DFT results

| crystal | symmetry | system | method | remark | result |
|---|---|---|---|---|---|
| Si$_{30}$B$_{8}$O$_{72}$ model of borosilicate glass with four B for every 15 Si | - | reaction B-O + NH3 → B-NH2 + H-O of one molecule with one B-O bond, B–O scission at a site chosen as representative, 1.36 Å bond, target B bound to 3 O, leaving-group O shared by 1 B and 1 Si with a bridging angle of 145° | r²SCAN+rVV10 | the glass is a bond-switching model; other bonds change too | zero-point energy correction to the pre-reaction complex energy (relative to the free gas and the empty glass) 0.18 eV |
| amorphous SiO2 with 4.1 OH per nm² | - | reaction [C2H3O2]* + Mo(PhEt)2 → [C2H3O2]Mo(PhEt)* + PhEt (Mo(PhEt)2 = bis(ethylbenzene)molybdenum) at a full inhibitor layer of acetic acid (bound by AcOH + OH* → C2H3O2* + H2O; 3.4 per nm²), 1.45 nm² cell | optB88-vdW//r²SCAN+rVV10 | not checked against measurements; one patch of a glass that a learned potential made; the separated products may be too high; the slab has a lower form | reaction energy to the fully separated products, referenced to the separated reactants 0.73 eV |
| clean NiAl(110) surface after uptake of 8.7 Br atoms/nm² | - | reaction 1/2 Br2(g) → Br(surface), lateral cell area of 0.92 nm² | RPBE//r²SCAN+rVV10 | r2SCAN+rVV10 missed its lab check | mean energy of reaction for building up this coverage from zero -1.13 eV; average ΔE of reaction over the coverage range from 4.3 per nm² to the present coverage -1.03 eV |
| InGaZnO4 | P2/m | Hf on In's site next to interstitial O, with its cations ordered, in its lowest form at each charge | DD-r²SCAN | not checked against measurements | relaxation volume in charge state -1 with the Fermi level at the valence band maximum 3.2 Å3; relaxation volume ΔV$_{rel}$ of the -1 charge state, Fermi energy at the conduction band edge -0.5 Å3; gradient of formation energy against tensile biaxial strain, (001) plane, charge -1, p-type limit (E$_{F}$ at VBM) -180 meV/%; strain coefficient of the formation energy for uniaxial stress along [100], tension positive, charge state q = -1, E$_{F}$ = VBM -13 meV/% |